{"compound": "trigonal TiSi7C8", "space_group": "P3m1", "system": "N_C (site 4 of 8), with 12.5% nitrogen", "method": "r2SCAN", "calculated E_LUMO − E_HOMO [eV]": 0.000}